Relaxed structures from a DFT study of Bi on In's site in InAlP2 (P-4m2)

They can include metastable forms and reference structures, such as a clean host or a free molecule. Learned potentials proposed many of the starting structures, and made any amorphous part.

A periodic cell (Al12BiIn11P24, charge +2), relaxed in r2SCAN:
48
Lattice="-4.0164 -8.0328 -5.6938 4.0164 -8.0328 5.6938 -8.0328 4.0164 5.6938" pbc="T T T"
Al -6.086 -6.042 -2.812
P -2.028 -12.033 -1.557
P -6.013 -4.02 -1.565
P -2.028 -4.035 -1.567
P -6.023 -8.04 -1.55
P -2.01 -8.035 -1.542
In -4.03 -12.029 -0.001
In -4.018 -8.031 0.011
In -7.964 -4.023 0.049
In -4.019 -4.035 0.009
P -8.019 -1.999 1.544
P -4.025 -2.021 1.543
P -0.01 -13.983 1.582
P -4.015 -10.042 1.558
P -0.01 -10.029 1.556
P -8.014 -6.038 1.552
P -4.009 -6.029 1.551
P -0.004 -6.034 1.556
P -0.005 -2.082 1.576
Al -6.029 -9.979 2.813
Al -2.014 -10.04 2.85
Al -6.005 -6.017 2.845
Al -2.012 -6.022 2.844
Al -6.02 -2.025 2.847
Al -9.982 -6.003 2.866
Al -9.986 -2.035 2.865
Al -2.067 -2.005 2.874
P -5.939 -12.047 4.099
P -6.009 -8.019 4.139
P -2.007 -8.031 4.129
P 1.919 -8.032 4.1
P -6.021 -4.02 4.134
P -2.001 -4.018 4.13
P -6.012 -0.016 4.132
In -8.024 -7.962 5.643
In -8.028 -0.072 5.638
In -4.005 -8.031 5.689
In -0.072 -8.033 5.745
In -8.014 -4.015 5.684
In -4.016 -4.009 5.676
In -4.015 -0.002 5.692
P -4.019 -6.018 7.23
P -0.017 -6.002 7.245
P -4.012 -2.01 7.238
Al -6.02 -6.08 8.497
Al -2.032 -6.08 8.514
Al -6.013 -1.95 8.501
Bi -4.014 -4.016 11.375

A periodic cell (Al12BiIn11P24), relaxed in r2SCAN with forces of up to 0.13 eV/Å left:
48
Lattice="-4.0164 -8.0328 -5.6938 4.0164 -8.0328 5.6938 -8.0328 4.0164 5.6938" pbc="T T T"
Al -1.988 -10.05 -2.803
Al -6.049 -5.989 -2.808
Al -1.982 -5.981 -2.796
P -6.025 -8.017 -1.553
P -2 -8.016 -1.557
P -1.996 -12.071 -1.548
P -6.022 -3.978 -1.537
P -1.991 -3.965 -1.533
In -8.03 -8.01 -0.007
In -4.005 -8.004 -0.016
In -8.016 -3.986 0.013
In -4.007 -3.995 -0.001
P -3.998 -10.019 1.51
P -0.02 -10.024 1.526
P -8.047 -6.006 1.549
P -4.025 -6.005 1.542
P -0.024 -6.009 1.529
P -8.044 -1.979 1.556
P -4.02 -1.99 1.553
P 0.003 -13.884 1.697
P -0.006 -2.144 1.685
Al -6.005 -10.004 2.787
Al -2.013 -10.027 2.833
Al -6.033 -6.009 2.835
Al -2.02 -6.013 2.838
Al -6.03 -1.993 2.841
Al -2.038 -2.017 2.886
P -5.864 -12.035 3.987
P 1.864 -8.026 3.991
P -6.035 -8.023 4.121
P -2.032 -8.023 4.122
P -6.03 -4.004 4.128
P -6.018 0.02 4.128
P -2.029 -4.026 4.155
Bi -8.021 -12.028 5.693
In -8.032 -8.013 5.686
In -4.029 -8.019 5.675
In -0.024 -8.037 5.669
In -8.028 -3.999 5.692
In -4.034 -4.009 5.693
In -0.001 -4.012 5.681
In -8.018 0.007 5.685
P -4.017 -6.017 7.231
P 0.024 -6.032 7.213
P -4.022 -1.989 7.226
Al -6.042 -6.032 8.489
Al -1.984 -6.036 8.483
Al -6.046 -1.981 8.488

A periodic cell (Al12BiIn11P24, charge +1, atomic moments summing to 0.5 μB), relaxed in r2SCAN:
48
Lattice="-4.0164 -8.0328 -5.6938 4.0164 -8.0328 5.6938 -8.0328 4.0164 5.6938" pbc="T T T"
Al -6.066 -6.03 -2.813
P -2.01 -12.068 -1.554
P -6.022 -8.044 -1.554
P -2.004 -8.041 -1.555
P -6.013 -4.014 -1.553
P -2.008 -4.017 -1.551
In -4.01 -8.032 -0.005
In -7.983 -4.017 0.03
In -4.01 -4.03 0.005
P -4.003 -10.044 1.532
P -0.01 -10.043 1.541
P -8.026 -6.036 1.548
P -4.015 -6.033 1.546
P -0.011 -6.04 1.542
P -8.028 -2.001 1.55
P -4.022 -2.02 1.546
P -0.004 -13.946 1.636
P -0.005 -2.142 1.639
Al -6.012 -10.006 2.799
Al -2.01 -10.048 2.839
Al -6.017 -6.026 2.84
Al -2.014 -6.034 2.84
Al -6.023 -2.021 2.845
Al -9.998 -6.036 2.876
Al -10 -2.014 2.875
Al -2.054 -2.027 2.88
P -5.889 -12.054 4.04
P 1.891 -8.044 4.045
P -6.019 -8.035 4.129
P -2.019 -8.043 4.124
P -6.024 -4.025 4.132
P -2.012 -4.038 4.143
P -6.014 -0.011 4.13
In -8.026 -8.001 5.663
In -4.015 -8.039 5.681
In -0.046 -8.049 5.705
In -8.022 -4.025 5.685
In -4.021 -4.024 5.685
In -0.004 -4.019 5.687
In -8.023 -0.051 5.662
In -4.013 -0.004 5.688
Bi -8.021 4.004 5.688
P -4.016 -6.032 7.23
P 0.006 -6.032 7.227
P -4.013 -2.014 7.231
Al -6.027 -6.071 8.495
Al -2.004 -6.07 8.497
Al -6.026 -1.982 8.495

A periodic cell (Al24BiIn23P48, charge +2), relaxed in r2SCAN:
96
Lattice="0 8.0328 11.3876 8.0328 -12.0491 0 8.0328 12.0491 0" pbc="T T T"
In 4.033 -4.032 0
In 12.032 -4.032 -0.001
In 8.031 0.004 0.013
In 4.03 4.029 0
In 12.037 4.031 -0.001
In 4.093 0 0.063
In 11.967 0.003 0.061
P 8.031 -2.011 1.546
P 8.028 -9.967 1.58
P 8.031 -6.023 1.552
P 4.032 -2.026 1.553
P 12.029 -2.024 1.551
P 4.031 2.024 1.556
P 8.032 2.014 1.554
P 12.031 2.026 1.555
P 4.014 6.022 1.554
P 8.03 6.024 1.553
P 12.047 6.023 1.555
P 8.027 9.964 1.577
Al 6.02 -6.027 2.841
Al 10.04 -6.029 2.842
Al 6.018 6.027 2.844
Al 10.039 6.028 2.843
Al 6.039 -2.013 2.856
Al 10.022 -2.012 2.856
Al 2.063 1.997 2.877
Al 6.036 2.014 2.863
Al 10.024 2.013 2.864
Al 13.993 1.998 2.882
Al 5.961 10.05 2.875
Al 10.095 10.05 2.873
P 6.023 -4.025 4.139
P 10.041 -4.025 4.139
P 6.026 -0.004 4.141
P 10.04 -0.005 4.142
P 2 4.012 4.137
P 6.027 4.028 4.143
P 10.036 4.028 4.141
P 14.065 4.015 4.138
P 6.038 8.039 4.135
P 10.028 8.038 4.135
P 2.009 -0.004 4.152
P 14.057 -0.004 4.154
In 8.032 -4.017 5.679
In 4.035 0.007 5.702
In 8.033 0.013 5.689
In 12.031 0.006 5.703
In 4.021 4.012 5.691
In 8.032 4.018 5.696
In 12.041 4.009 5.689
In 4.014 8.037 5.681
In 8.033 8.033 5.705
In 12.05 8.035 5.681
In 8.033 12.051 5.709
In 8.032 16.053 5.695
P 8.03 -6.019 7.239
P 8.031 -2.015 7.237
P 4.013 2.013 7.244
P 8.031 2.008 7.242
P 12.05 2.01 7.246
P 4.018 6.034 7.239
P 8.03 6.023 7.242
P 12.045 6.03 7.239
P 4.022 10.03 7.246
P 8.032 10.04 7.244
P 12.042 10.032 7.246
P 8.032 14.06 7.246
Al 6.026 -1.951 8.506
Al 10.037 -1.952 8.505
Al 6.023 2.021 8.53
Al 10.037 2.021 8.529
Al 2.002 5.969 8.507
Al 6.027 6.016 8.539
Al 10.033 6.014 8.538
Al 14.055 5.971 8.508
Al 6.029 10.048 8.544
Al 10.033 10.05 8.543
Al 6.021 14.045 8.534
Al 10.04 14.044 8.535
P 6.01 0.012 9.833
P 10.058 0.011 9.833
P 2.027 4.005 9.833
P 6.025 4.016 9.833
P 10.039 4.015 9.834
P 14.04 4.006 9.834
P 2.107 8.033 9.802
P 6.026 8.03 9.826
P 10.034 8.03 9.822
P 13.961 8.036 9.809
P 6.026 12.048 9.836
P 10.04 12.049 9.838
In 8.034 0.068 11.332
In 8.033 15.996 11.329
In 8.032 4.022 11.382
Bi 0.006 8.032 11.376
In 8.032 12.044 11.385

A periodic cell (Al24BiIn23P48), relaxed in r2SCAN:
96
Lattice="0 8.0328 11.3876 8.0328 -12.0491 0 8.0328 12.0491 0" pbc="T T T"
In 8.036 -7.992 0.002
In 4.021 -4.019 0.003
In 8.039 -4.004 0.009
In 12.052 -4.019 0.002
Bi 0.018 0.009 0.009
In 8.036 -0.003 0.002
In 12.032 -0.001 0.005
In 4.021 4.012 -0.001
In 8.036 7.99 0.002
P 8.035 1.996 1.547
P 4.022 6.019 1.547
P 12.052 6.019 1.547
P 8.039 -6.002 1.562
P 4.013 -2.01 1.553
P 8.035 -2.001 1.558
P 12.053 -2.011 1.554
P 4.013 2.003 1.551
P 12.053 2.008 1.552
P 8.037 5.995 1.553
P 8.032 -9.875 1.69
P 8.029 9.886 1.677
Al 6.023 -6.023 2.85
Al 6.023 -2.009 2.849
Al 6.028 2.001 2.84
Al 10.038 2.002 2.841
Al 6.026 6.015 2.849
Al 10.045 6.013 2.847
Al 10.051 -6.02 2.852
Al 10.043 -2.01 2.852
Al 2.032 2.036 2.889
Al 14.034 2.038 2.887
Al 6 10.012 2.891
Al 10.061 10.013 2.888
P 6.027 -4.016 4.144
P 10.048 -4.016 4.148
P 2.009 0.001 4.138
P 6.026 0 4.139
P 10.049 0.001 4.139
P 14.067 0.004 4.132
P 6.039 4.003 4.133
P 10.038 4.004 4.135
P 2.038 4.037 4.169
P 14.039 4.035 4.169
P 6.008 8.007 4.17
P 10.06 8.005 4.165
In 8.037 -4.02 5.692
In 4.014 0.011 5.685
In 8.038 0.004 5.686
In 12.065 0.011 5.681
In 0.005 4.011 5.687
In 4.049 4.013 5.696
In 8.037 4.011 5.694
In 12.027 4.015 5.699
In 4.007 8.017 5.72
In 8.035 8.026 5.696
In 12.063 8.019 5.708
In 8.035 12.049 5.695
P 8.034 -6.034 7.238
P 8.034 -2.005 7.234
P 4.023 2.005 7.248
P 8.035 2.004 7.246
P 12.048 2.006 7.246
P 4.037 5.998 7.247
P 8.036 6.017 7.247
P 12.036 6.011 7.244
P 8.035 10.039 7.241
P 4.036 10.059 7.223
P 12.036 10.052 7.22
P 8.034 14.055 7.244
Al 6.007 -1.99 8.501
Al 10.062 -1.981 8.495
Al 6.028 2.005 8.545
Al 10.042 2.006 8.543
Al 2.027 5.99 8.503
Al 10.038 6.022 8.548
Al 14.045 5.99 8.509
Al 6.028 10.039 8.539
Al 10.04 10.039 8.537
Al 6.024 14.052 8.54
Al 10.043 14.055 8.539
Al 6.033 6.019 8.55
P 2.156 8.032 9.685
P 13.932 8.023 9.709
P 6.03 -0.008 9.837
P 10.042 -0.004 9.837
P 2.01 4.011 9.839
P 6.032 4.011 9.844
P 10.043 4.013 9.84
P 14.062 4.008 9.84
P 6.043 8.031 9.837
P 10.033 8.033 9.838
P 6.029 12.045 9.835
P 10.045 12.045 9.832
In 4.039 8.03 11.385
In 8.038 12.032 11.385
In 12.051 12.046 11.385

A periodic cell (Al24BiIn23P48, charge +1, atomic moments summing to 0.5 μB), relaxed in r2SCAN:
96
Lattice="0 8.0328 11.3876 8.0328 -12.0491 0 8.0328 12.0491 0" pbc="T T T"
In 4.026 -4.025 0.001
In 8.035 -4.008 0
In 12.042 -4.025 0.001
Bi 0.011 0.003 -0.001
In 4.067 0 0.03
In 8.035 0.001 0.006
In 12.001 0.002 0.034
P 8.033 2.005 1.549
P 8.03 -9.915 1.637
P 8.035 -6.013 1.556
P 4.022 -2.018 1.552
P 8.034 -2.006 1.55
P 12.042 -2.017 1.552
P 4.022 2.016 1.553
P 12.043 2.018 1.554
P 4.018 6.022 1.551
P 8.033 6.009 1.552
P 12.049 6.021 1.551
P 8.029 9.919 1.631
Al 6.021 -6.023 2.845
Al 10.045 -6.024 2.846
Al 6.022 6.021 2.846
Al 10.042 6.021 2.845
Al 6.031 -2.01 2.852
Al 10.032 -2.011 2.853
Al 2.047 2.018 2.882
Al 6.033 2.008 2.852
Al 10.031 2.008 2.853
Al 14.015 2.02 2.885
Al 5.982 10.031 2.883
Al 10.078 10.031 2.88
P 6.025 -4.02 4.141
P 10.044 -4.02 4.142
P 2.008 0 4.144
P 6.025 -0.002 4.14
P 10.045 -0.002 4.14
P 14.063 0.001 4.142
P 6.032 4.015 4.139
P 10.038 4.016 4.138
P 2.017 4.026 4.153
P 14.053 4.028 4.154
P 6.024 8.023 4.152
P 10.044 8.022 4.15
In 8.034 -4.017 5.684
In 4.022 0.009 5.693
In 8.035 0.007 5.687
In 12.049 0.009 5.691
In 4.033 4.013 5.693
In 8.035 4.014 5.695
In 12.036 4.013 5.694
In 4.012 8.028 5.698
In 8.034 8.03 5.702
In 12.056 8.027 5.694
In 8.034 12.052 5.702
In 8.035 16.06 5.694
P 8.032 -6.024 7.24
P 8.033 -2.01 7.236
P 4.017 2.009 7.246
P 8.033 2.006 7.244
P 12.05 2.009 7.245
P 4.027 6.018 7.242
P 8.034 6.02 7.244
P 12.041 6.02 7.241
P 4.03 10.045 7.233
P 8.033 10.041 7.242
P 12.038 10.042 7.232
P 8.033 14.059 7.246
Al 6.015 -1.969 8.503
Al 10.051 -1.967 8.5
Al 6.025 2.013 8.537
Al 10.039 2.014 8.535
Al 2.016 5.981 8.505
Al 6.03 6.018 8.544
Al 10.036 6.019 8.543
Al 14.049 5.982 8.509
Al 6.029 10.044 8.541
Al 10.037 10.044 8.54
Al 6.023 14.05 8.538
Al 10.041 14.05 8.537
P 2.136 8.033 9.742
P 6.019 0.003 9.835
P 10.05 0.004 9.834
P 2.018 4.009 9.836
P 6.027 4.014 9.838
P 10.042 4.014 9.836
P 14.051 4.008 9.837
P 6.035 8.032 9.831
P 10.035 8.033 9.831
P 13.941 8.031 9.755
P 6.027 12.047 9.835
P 10.042 12.047 9.835
In 8.034 0.055 11.359
In 8.034 12.038 11.385
In 4.025 12.055 11.386
In 12.043 12.056 11.386
In 8.034 16.009 11.359

A periodic cell (Al12BiIn11P24, charge +2), relaxed in HSE06 with forces of up to 0.11 eV/Å left:
48
Lattice="-4.0164 -8.0328 -5.6938 4.0164 -8.0328 5.6938 -8.0328 4.0164 5.6938" pbc="T T T"
Al -6.081 -6.051 -2.827
P -2.036 -12.024 -1.556
P -6.015 -4.029 -1.573
P -2.037 -4.042 -1.565
P -6.015 -8.039 -1.542
P -2.013 -8.036 -1.534
In -4.017 -8.034 0.018
In -7.964 -4.022 0.046
In -4.027 -4.037 0.007
P -8.014 -6.039 1.543
P -4.011 -6.029 1.55
P 0.002 -2.057 1.545
P -8.019 -1.996 1.535
P -4.028 -2.024 1.537
P -0.004 -14.007 1.553
P -4.024 -10.047 1.56
P -0.001 -10.035 1.556
P 0.006 -6.032 1.556
Al -6.038 -9.988 2.824
Al -2.014 -10.041 2.847
Al -6.008 -6.017 2.848
Al -2.009 -6.021 2.843
Al -9.985 -5.996 2.859
Al -9.987 -2.041 2.859
Al -6.022 -2.021 2.85
Al -2.06 -1.993 2.859
P -5.967 -12.049 4.135
P -6.009 -8.022 4.146
P -1.995 -8.032 4.133
P 1.944 -8.033 4.126
P -6.022 -4.018 4.142
P -1.997 -4.006 4.12
P -6.012 -0.013 4.144
In -8.031 -7.969 5.64
In -8.034 -0.067 5.638
In -4 -8.028 5.684
In -0.061 -8.029 5.75
Bi 4.009 -8.03 5.683
In -8.017 -4.016 5.689
In -4.009 -4.011 5.668
In -0.021 -3.994 5.692
In -4.009 -0.007 5.693
P -4.019 -6.013 7.222
P -0.025 -5.994 7.245
P -4.015 -2.018 7.231
Al -6.011 -6.079 8.508
Al -2.039 -6.074 8.523
Al -6.006 -1.953 8.514

A periodic cell (Al12BiIn11P24, charge +1, net moment 1 μB), relaxed in HSE06 with forces of up to 0.16 eV/Å left:
48
Lattice="-4.0164 -8.0328 -5.6938 4.0164 -8.0328 5.6938 -8.0328 4.0164 5.6938" pbc="T T T"
Al -6.061 -6.036 -2.823
P -2.013 -12.062 -1.551
P -6.017 -4.021 -1.553
P -6.017 -8.042 -1.548
P -2.004 -8.041 -1.549
P -2.009 -4.021 -1.55
In -4.007 -8.033 -0.002
In -7.992 -4.017 0.028
In -4.012 -4.032 0
P -4.009 -10.045 1.532
P -0.006 -10.048 1.538
P -8.028 -6.036 1.542
P -4.016 -6.032 1.542
P -0.004 -6.036 1.54
P -8.029 -2.001 1.543
P -4.02 -2.023 1.541
P -0.001 -13.974 1.611
P -0.001 -2.105 1.605
Al -6.018 -10.013 2.809
Al -2.01 -10.049 2.84
Al -6.018 -6.028 2.842
Al -2.012 -6.033 2.84
Al -6.023 -2.019 2.845
Al -10.004 -6.031 2.869
Al -10.004 -2.019 2.87
Al -2.043 -2.019 2.869
P -5.923 -12.056 4.068
P -6.021 -8.038 4.137
P -2.011 -8.042 4.132
P 1.921 -8.044 4.067
P -6.027 -4.024 4.136
P -2.013 -4.03 4.14
P -6.014 -0.011 4.141
In -8.03 -8.011 5.662
In -4.013 -8.036 5.681
In -0.033 -8.049 5.706
In -8.023 -4.025 5.69
In -4.021 -4.029 5.68
In -0.008 -4.017 5.685
In -8.026 -0.042 5.664
In -4.009 -0.008 5.69
P -4.014 -6.03 7.229
P 0.001 -6.03 7.224
P -4.014 -2.023 7.225
Al -6.023 -6.067 8.503
Al -2.007 -6.068 8.508
Al -6.021 -1.985 8.504
Bi -4.01 -4.021 11.38

A periodic cell (Al12BiIn11P24), relaxed in HSE06:
48
Lattice="-4.0164 -8.0328 -5.6938 4.0164 -8.0328 5.6938 -8.0328 4.0164 5.6938" pbc="T T T"
Al -1.989 -10.048 -2.808
Al -6.046 -5.99 -2.811
Al -1.987 -5.982 -2.804
P -2 -8.015 -1.557
P -1.999 -12.069 -1.546
P -6.023 -8.016 -1.548
P -6.025 -3.98 -1.534
P -1.991 -3.967 -1.533
In -8.03 -8.013 -0.006
In -4.004 -8.004 -0.016
In 0.001 -8.016 0.001
In -8.019 -3.986 0.014
In -4.007 -3.997 -0.003
P -4 -10.018 1.509
P -0.017 -10.027 1.524
P -8.044 -6.007 1.544
P -4.026 -6.006 1.538
P -0.022 -6.006 1.526
P -4.019 -1.992 1.546
P -8.043 -1.978 1.552
P 0 -13.902 1.677
P -0.004 -2.122 1.668
Al -6.006 -10.009 2.793
Al -2.013 -10.026 2.835
Al -6.033 -6.009 2.838
Al -2.02 -6.011 2.838
Al -6.028 -1.992 2.842
Al -2.035 -2.013 2.882
P -5.885 -12.037 4.008
P 1.881 -8.026 4.005
P -6.035 -8.025 4.128
P -2.03 -8.021 4.127
P -6.034 -4.002 4.134
P -6.019 0.02 4.135
P -2.027 -4.023 4.157
Bi -8.024 -12.029 5.691
In -8.034 -8.015 5.684
In -4.028 -8.019 5.676
In -0.019 -8.036 5.669
In -4.034 -4.013 5.691
In -0.001 -4.011 5.682
In -8.021 0.014 5.685
P -4.015 -6.018 7.229
P 0.023 -6.032 7.209
P -4.019 -1.995 7.221
Al -6.038 -6.03 8.492
Al -1.983 -6.034 8.49
Al -6.043 -1.983 8.49

A periodic cell (Al12BiIn11P24, charge +2), relaxed in DD-RSH-CAM with forces of up to 0.13 eV/Å left:
48
Lattice="-4.0164 -8.0328 -5.6938 4.0164 -8.0328 5.6938 -8.0328 4.0164 5.6938" pbc="T T T"
Al -6.08 -6.053 -2.829
P -2.037 -12.022 -1.563
P -6.015 -4.03 -1.581
P -2.038 -4.044 -1.572
P -6.014 -8.039 -1.548
P -2.014 -8.036 -1.539
In -4.017 -8.035 0.019
In -7.964 -4.022 0.046
In -4.027 -4.038 0.006
P -8.014 -6.04 1.548
P 0.001 -2.053 1.547
P -8.018 -1.996 1.541
P -4.028 -2.025 1.542
P -0.004 -14.011 1.555
P -4.025 -10.048 1.568
P 0 -10.036 1.563
P -4.011 -6.029 1.556
P 0.007 -6.032 1.563
Al -6.04 -9.989 2.827
Al -2.013 -10.041 2.848
Al -6.008 -6.017 2.848
Al -2.009 -6.021 2.844
Al -9.986 -5.995 2.857
Al -9.988 -2.043 2.857
Al -6.022 -2.021 2.851
Al -2.059 -1.991 2.857
P -5.969 -12.049 4.133
P -6.008 -8.021 4.141
P -1.993 -8.031 4.127
P 1.946 -8.033 4.125
P -6.022 -4.018 4.136
P -1.996 -4.004 4.112
P -6.012 -0.013 4.138
In -8.031 -7.97 5.639
In -8.034 -0.065 5.637
In -3.999 -8.027 5.684
In -8.017 -4.016 5.69
In -4.008 -4.01 5.667
In -0.021 -3.994 5.691
In -4.009 -0.007 5.693
In -0.06 -8.028 5.751
P -4.02 -6.013 7.227
P -4.015 -2.019 7.237
P -0.028 -5.992 7.253
Al -6.01 -6.078 8.51
Al -2.041 -6.073 8.526
Al -6.005 -1.954 8.517
Bi -4.024 -4.014 11.375

A periodic cell (Al12BiIn11P24, charge +1, net moment 1 μB), relaxed in DD-RSH-CAM:
48
Lattice="-4.0164 -8.0328 -5.6938 4.0164 -8.0328 5.6938 -8.0328 4.0164 5.6938" pbc="T T T"
Al -6.063 -6.034 -2.817
P -2.014 -12.063 -1.558
P -6.019 -8.044 -1.554
P -2.004 -8.041 -1.554
P -6.016 -4.018 -1.558
P -2.011 -4.02 -1.555
In -4.009 -8.034 -0.002
In -7.987 -4.02 0.03
In -4.013 -4.032 0.003
P -4.006 -10.046 1.538
P -0.007 -10.043 1.547
P -8.027 -6.038 1.549
P -4.016 -6.034 1.548
P -0.007 -6.039 1.547
P -8.028 -2.003 1.55
P -4.021 -2.022 1.546
P -0.003 -13.96 1.623
P -0.003 -2.118 1.617
Al -6.016 -10.011 2.806
Al -2.011 -10.048 2.841
Al -6.017 -6.027 2.842
Al -2.014 -6.032 2.84
Al -6.022 -2.022 2.845
Al -10.002 -6.031 2.87
Al -10.003 -2.018 2.872
Al -2.047 -2.021 2.872
P -5.911 -12.056 4.055
P -6.019 -8.036 4.129
P -2.013 -8.041 4.123
P 1.908 -8.044 4.056
P -6.024 -4.025 4.13
P -2.01 -4.032 4.135
P -6.013 -0.012 4.131
In -8.028 -8.002 5.661
In -4.012 -8.039 5.68
In -0.041 -8.048 5.707
In -8.021 -4.024 5.688
In -4.02 -4.025 5.681
In -0.007 -4.018 5.686
In -8.024 -0.048 5.661
In -4.01 -0.007 5.689
Bi -8.023 4.01 5.686
P -4.014 -6.031 7.231
P 0.003 -6.029 7.231
P -4.013 -2.018 7.232
Al -6.022 -6.069 8.5
Al -2.007 -6.07 8.504
Al -6.022 -1.983 8.5

A periodic cell (Al12BiIn11P24), relaxed in DD-RSH-CAM:
48
Lattice="-4.0164 -8.0328 -5.6938 4.0164 -8.0328 5.6938 -8.0328 4.0164 5.6938" pbc="T T T"
Al -1.99 -10.047 -2.808
Al -6.047 -5.991 -2.81
Al -1.987 -5.983 -2.804
P -1.999 -12.069 -1.552
P -6.023 -8.016 -1.554
P -2 -8.015 -1.562
P -6.026 -3.981 -1.54
P -1.991 -3.968 -1.539
In -8.03 -8.013 -0.006
In -4.003 -8.004 -0.015
In 0.001 -8.016 0.002
In -8.021 -3.985 0.014
In -4.008 -3.998 -0.003
P -4 -10.018 1.515
P -0.017 -10.028 1.531
P -8.045 -6.007 1.549
P -4.027 -6.006 1.544
P -0.021 -6.005 1.532
P -8.043 -1.977 1.557
P -4.02 -1.993 1.552
P -0.001 -13.905 1.681
P -0.005 -2.119 1.672
Al -6.006 -10.009 2.793
Al -2.013 -10.027 2.835
Al -6.033 -6.009 2.839
Al -2.02 -6.011 2.838
Al -6.028 -1.992 2.842
Al -2.036 -2.012 2.882
P -5.888 -12.037 4.003
P 1.884 -8.026 4.001
P -6.035 -8.025 4.122
P -2.029 -8.021 4.122
P -6.034 -4.002 4.128
P -6.018 0.02 4.129
P -2.027 -4.022 4.15
Bi -8.023 -12.028 5.691
In -8.034 -8.016 5.684
In -4.027 -8.018 5.675
In -0.018 -8.037 5.669
In -4.034 -4.013 5.69
In -0.001 -4.01 5.682
In -8.021 0.016 5.685
P -4.014 -6.018 7.235
P 0.023 -6.032 7.215
P -4.019 -1.995 7.226
Al -6.037 -6.03 8.493
Al -1.984 -6.034 8.49
Al -6.042 -1.983 8.49
